First-principles data

ordered In0.125Ga0.375Al0.5As (Cm), Se-on-As substitution (site 5 of 8), substituted fraction x = 1/24 by r²SCAN => theoretical gap between filled and empty levels 0.000 eV
ZnP2 (Pna21), (100) surface, 4.6 Å film by r²SCAN+D3(BJ) => ionization energy 5.19 eV
ordered In0.4Al0.6P0.6As0.4 (Cm), (010) surface, film thickness 4.0 Å by HISS+SOC => ionization energy 6.30 eV
Fe7Ga3 (C2/m), (100) surface, film thickness 12.7 Å by HSE => work function 4.15 eV
HfNiSi3 (Cmmm) by r²SCAN => density of states within about 0.2 eV of the Fermi level 0.189 states/eV per atom
Y2GeSb (Cmcm), (001) surface, film thickness 4.1 Å by DFT-LDA (remark: doubtful: it includes the strain energy of another functional's geometry) => surface energy 1.17 J/m²
Zr4CSb2As (P-3m1), (11-20) surface, film thickness 3.6 Å by r²SCAN (remark: doubtful) => density of states within about 0.2 eV of the Fermi level 0.431 states/eV per atom
ordered TaWS1.5Se2.5 (P3m1), neutral W vacancy (site 2 of 2), relative to the pure elements, supercell of 48 atoms by r²SCAN+rVV10 => formation energy 5.32 eV
CaHg2 (P6/mmm), (11-20) surface, 12.2 Å film by HSE (remark: doubtful: it includes the strain energy of another functional's geometry) => surface energy 0.75 J/m²
Ca4FeNi2C5 (C2/m) by DFT-LDA (remark: not the ground state; doubtful: it includes the strain energy of another functional's geometry) => formation energy -0.07 eV per atom
ordered Cd0.2Hg0.8S0.2Se0.8 (Imm2), (100) surface, film thickness 8.6 Å by HSE => electron affinity 4.54 eV
LuHOSe (P2_1/m), (010) surface, film thickness 3.9 Å by HSE => ionization energy 5.53 eV
Sc5RhGa4 (P4/mmm), (110) surface, film thickness 4.7 Å by r²SCAN => mean distance to the nearest neighbour 2.789 Å, distance between the film's outermost nuclei 2.746 Å, shortest distance between two atoms 2.593 Å
Pd9NiSn2 (P4/mmm), Cd substituting for Pd (site 2 of 4), 5.56% Cd by r²SCAN (remark: doubtful) => net spin moment of the cell 3.764 μB
InGa2As2Sb (Cm), (010) surface, film thickness 8.4 Å by PET-OMat-S (machine-learned potential) => surface energy 0.44 J/m²
WMo2Se3Te3 (Cm) by vdW-DF-cx (remark: doubtful) => electron effective mass 0.54 electron masses
CmO2 (Fm-3m), Y-on-Cm substitution, substituted fraction x = 1/8 by LDA+U => net spin moment of the cell 41 μB, largest spin moment on one atom 6.018 μB
ordered Sr0.5Ca0.5Ir2In2 (Cmmm) by r²SCAN => volume 22.1 Å³ per atom
U3O8 (P-31m) by AM05+U (remark: doubtful) => density of states within about 0.4 eV of the Fermi level 0.543 states/eV per atom, spin polarisation near the Fermi level 99.97 %
Ba2LuInO5 (Cm) by GGA-PBEsol => volume 17.1 Å³ per atom
MgGeO3 (P21/m), sheet, 1 layer by PBEsol+D3(BJ) => electron affinity 3.94 eV
LuScO3 (P6_3/mmc) by GGA-PBEsol => theoretical smallest direct gap 2.993 eV
perovskite SrFeO3, Sn-on-Fe substitution, substituted fraction x = 1/7 by GGA-PBEsol (remark: doubtful: two programs disagree under PBEsol) => substitution energy -0.05 eV
NpPd2Si2 (I4/mmm), (100) surface, film thickness 4.0 Å by PBEsol+SOC (remark: not the ground state) => work function 4.22 eV